DFT results

Calculations on Mg2CdTeO6 in No. 146 with SevenNet-l3i5+D3(BJ) (machine-learned potential) yield a bulk modulus B of 132 GPa.